Simulation summary

amorphous Si3N4 with 4.3 NH2 and 4.3 NH per nm², reaction Ru(tmm)(CO)3 → Ru(tmm)(CO)2* + CO (Ru(tmm)(CO)3 = tricarbonyl(trimethylenemethane)ruthenium) at a full inhibitor layer of butanoic acid (bound by nPrCOOH + NH2* → C4H7O2* + NH3; 4.3 per nm²), less one molecule per cell,, 1.16 nm² cell | r2SCAN+rVV10 (remark: one patch of a glass that a learned potential made; the slab has a lower form) | Ru–N distance of the forming or breaking bond in the activated complex: 2.86 Å | Ru–C distance of the forming or breaking bond in the activated complex: 2.82 Å